* Co1 Cr5 Mn3 [Imm2, No. 44]: DFT-r2SCAN (remark: doubtful) net spin moment 0.94 μB per atom
* ZnWO4 [P2/c], Ni substituting for Zn, 1 in 4: r2SCAN+rVV10 calculated largest energy gap near the Fermi level 2.585 eV, calculated highest occupied to lowest unoccupied eigenvalue gap 2.585 eV
* Mo3 Nb1 S7 Se1 [Pm, No. 6]: r2SCAN+D3(BJ) (remark: doubtful) N(E) within ~0.4 eV of EF 0.254 states/eV per atom
* Zr3Ta3Al2C4 [P3m1], Sn substituting for Al (next to 6 Al, 3 Ta and 3 Zr), 1 in 6: DFT-PBEsol N(E) within ~0.4 eV of EF 0.309 states/eV per atom
* H1 Na1 Se1 Zn1 [R-3m, No. 166], point defect Cd_Zn, 1/8 substitution: DFT-r2SCAN unit cell dimension a 3.985 Å, c lattice constant 32.50 Å, average distance from the dopant site to its nearest neighbor 1.775 Å, ΔV_atom/V_atom 2.030 %
* Cl2 Ni3 O10 Se4 [C2/m, No. 12], point defect Fe_Ni (site 1 of 2), Fe doping level: 11.1%: DFT-r2SCAN (remark: not the ground state) net spin magnetisation per cell 20 μ_B, largest atomic spin magnetic moment 3.571 μ_B
* In3 N8 Sc2 Y3 [C2/m, No. 12], neutral point defect V_In (site 1 of 2), calculated in a cell of 32 atoms: vdW-DF-C09 (remark: doubtful: the moment doesn't fit the electron count, so bands are partly filled on this k-mesh) calculated largest energy gap near the Fermi level 1.361 eV, calculated highest occupied to lowest unoccupied eigenvalue gap 0.000 eV
* In3Al2P4As [Imm2], (100) surface, 8.1 Å film: HSE12 electron affinity χ 3.77 eV
* CsHg2InTe4 [I222], neutral Hg interstitial, 32-atom cell: DFT-PBEsol calculated largest energy gap near the Fermi level 1.325 eV, calculated highest occupied to lowest unoccupied eigenvalue gap 1.325 eV
* Co3 Ru3 Ta2 [Pmm2, No. 25], point defect Ni_Co (site 1 of 2), 1/12 substitution: DFT-r2SCAN unit cell dimension a 3.755 Å, lattice constant b 5.321 Å, c lattice constant 5.289 Å, ⟨dNN⟩ (dopant site, 12-fold coordination) 2.637 Å, ΔV_atom/V_atom 0.071 %
* Cd2 Mg2 Se1 Te3 [C2, No. 5], neutral point defect Mg_Cd (next to 4 Te), vs. pure elements, 32 atoms/cell: PET-OMat-S (machine-learned potential) formation energy E_f -0.85 eV
* Cd2 Hg1 Te6 Zn3 [Pm, No. 6], neutral point defect V_Te (site 6 of 6), vs. pure elements, 24 atoms/cell: DFT-r2SCAN formation energy E_f 1.91 eV
* Ba1 Pt1 Zn3(100) slab [I4mm, No. 107], slab thickness = 8.8 Å: SG4 (remark: doubtful: the cells may differ in a second way, such as a distortion that only some of them made, so their differences needn't come from the stated change) N(E) within ~0.2 eV of EF 0.497 states/eV per atom
* Al1 Mo5 Nb6(001) slab [Immm, No. 71], slab thickness = 6.8 Å: DFT-PBEsol N(E) within ~0.2 eV of EF 1.127 states/eV per atom
* CoNi3Cu10 [C2]: DFT-HSE06 (remark: doubtful: it includes the strain energy of another functional's geometry) mixing energy relative to Co2Cu5 and Ni2Cu5 in the Immm structure -22.08 meV atom⁻¹
* Ti6CoCu5 [C2/m], (001) surface, 18.9 Å film: EAM (force field) specific surface energy 1.57 J/m2
* O4 Sn1 Zr1(110) slab [C2/c, No. 15], slab thickness = 9.2 Å: DFT-HSE06 ionization potential (IP) 7.05 eV
* Bi1 Mg5 [R32, No. 155]: DFT-r2SCAN calculated bandgap 0.00 eV
* Co1 Pt1 Sn1 U2 [Pmc2_1, No. 26]: rVV10 (remark: doubtful: the cell and its end members may not have kept one structure) mixing energy relative to U2Co2Sn and U2Pt2Sn in the P4/mbm structure 18.42 meV atom⁻¹
* Au1 Bi1 Mg2 Pd4 [R-3m, No. 166]: PET-OMat-S (machine-learned potential) lowest q = 0 optical phonon frequency ν_opt (minus sign if imaginary) 44.30 1/cm
* Ir1 Se4 Sn1 [C2/m, No. 12], point defect S_Se (next to 1 Ir and 2 Sn), 1/24 substitution: HSE06+D3(BJ) N(E) within ~0.4 eV of EF 0.447 states/eV per atom
* Cd1 Cl1 I1, point defect F_Cl in a sheet, 1/12 substitution: DFT-r2SCAN (remark: doubtful) ionization potential (IP) 6.70 eV
* Hf1 Ir2 Mg1(110) slab [Fm-3m, No. 225], slab thickness = 8.9 Å: DFT-PBEsol electron work function 4.46 eV
* Pb2 S1 Sn2 Te3 [P4/mmm, No. 123]: DFT-r2SCAN cell volume per atom 31.9 Å³ per atom
* Cu1 Pt2 Zn1(100) slab [I4/mmm, No. 139], slab thickness = 9.9 Å: r2SCAN+SOC N(E) within ~0.2 eV of EF 0.349 states/eV per atom
* SrMgPt2Zn [I-4m2], Y substituting for Sr, 1 in 5: DFT-HSE06 N(E) within ~0.4 eV of EF 0.310 states/eV per atom
* GaAl4AsSb4 [Imm2]: rev-vdW-DF2 calculated min. direct gap 0.577 eV
* AlB2-type molybdenum diboride, point defect Y_Mo, 1/8 substitution: MACE-MPA-0 (machine-learned potential) substitution energy E_sub -1.29 eV
* In1 Sr1 Zn2 [R3m, No. 160]: PET-OMat-S (machine-learned potential) B0 38 GPa
* Ag1 In1 Sn2(110) slab [P4/mmm, No. 123], slab thickness = 7.0 Å: DFT-r2SCAN average nearest-neighbor distance 2.994 Å, film thickness (nucleus to nucleus) 4.978 Å, minimum nearest-neighbour distance 2.858 Å
* Ta4Rh5In [P4/mmm]: WC N(E) within ~0.2 eV of EF 0.730 states/eV per atom
* Co2 Sb3 [R-3c, No. 167]: DFT-r2SCAN cell volume per atom 19.1 Å³ per atom